{"formula": "orthorhombic ordered Sc0.75In0.25N", "sg": "Pmmm, no. 47", "case": "C_N defect (site 3 of 5), site fraction 1/16", "xc": "DFT-r2SCAN", "substitution energy [eV]": 3.63}
{"formula": "beta-silicon nitride", "case": "O_N defect (site 2 of 2), site fraction 1/16", "xc": "DFT-PBE", "remark": "doubtful", "substitution energy [eV]": 0.97}
{"formula": "Ga2AlP2Sb", "sg": "P3m1", "case": "Ge substituting for P (next to 1 Al and 3 Ga), 1 in 8", "xc": "DFT-r2SCAN", "remark": "doubtful: it includes the strain energy of another functional's geometry", "substitution energy [eV]": 1.13}
{"formula": "AlCu", "sg": "P4/mmm", "case": "Fe substituting for Cu, under +1.5% of biaxial strain in the (001) plane, 1 in 16", "xc": "PET-OMat-S (machine-learned potential)", "substitution energy [eV]": -0.88}
{"formula": "hexagonal ReHfS2Se2", "sg": "P-6m2, no. 187", "case": "P_Se defect, (0001) biaxial strain ε_∥ = +2.4% (ordered-cell indexing), 1 of 8 sublattice sites", "xc": "DFT-PBE", "remark": "doubtful: it includes the strain energy of another functional's geometry", "substitution energy [eV]": 1.82}
{"formula": "NaLiNb2O6", "sg": "R3", "case": "Sn substituting for Nb (site 1 of 2), 1 in 8", "xc": "DFT-PBE", "substitution energy [eV]": 6.30}
{"formula": "monoclinic CrMoW2N4", "sg": "Cm, no. 8", "case": "C_N defect (next to 3 Cr and 3 W), site fraction 1/12", "xc": "PBE+rVV10L", "remark": "doubtful: it includes the strain energy of another functional's geometry", "substitution energy [eV]": 0.38}
{"formula": "trigonal Mo2SSe2Te", "sg": "P3m1, no. 156", "case": "P_Te defect, site fraction 1/4", "xc": "MACE-MPA-0+D3(BJ) (machine-learned potential)", "substitution energy [eV]": 0.04}
{"formula": "monoclinic ordered Sn0.5Si0.5O2", "sg": "P2, no. 3", "case": "Sb_Sn defect (site 2 of 2), site fraction 1/6", "xc": "DFT-PBE", "substitution energy [eV]": 1.28}
{"formula": "tetragonal BiYO4", "sg": "I41/amd, no. 141", "case": "Pb_Y defect, site fraction 1/4", "xc": "DFT-PBEsol", "remark": "doubtful: it includes the strain energy of another functional's geometry", "substitution energy [eV]": 7.23}
{"formula": "HfOS", "sg": "P213", "case": "P substituting for S, 1 in 8", "xc": "MACE-MPA-0 (machine-learned potential)", "substitution energy [eV]": 2.30}
{"formula": "tetragonal CaPd5Se", "sg": "P4/mmm, no. 123", "case": "Al_Ca defect, site fraction 1/4", "xc": "DFT-r2SCAN", "substitution energy [eV]": -0.17}
{"formula": "Cs2LiCl3", "sg": "P21/m", "case": "Te substituting for Cl (7-fold site), 1 in 12", "xc": "DFT (LDA)", "remark": "doubtful: it includes the strain energy of another functional's geometry", "substitution energy [eV]": 4.15}
{"formula": "trigonal MoTiS3Se", "sg": "P3m1, no. 156", "case": "Sb_S defect (site 3 of 3), site fraction 1/12", "xc": "rSCAN", "remark": "doubtful: it includes the strain energy of another functional's geometry", "substitution energy [eV]": 2.38}
{"formula": "monoclinic ordered Hf0.5Ti0.5Si2", "sg": "P2/c, no. 13", "case": "Ta_Ti defect, site fraction 1/4", "xc": "rVV10", "remark": "doubtful: it includes the strain energy of another functional's geometry", "substitution energy [eV]": 0.12}
{"formula": "tetragonal ordered Hf0.2Zr0.8O2", "sg": "I4/m, no. 87", "case": "Y_Hf defect, site fraction 1/4", "xc": "DFT-PBE", "remark": "doubtful", "substitution energy [eV]": 1.76}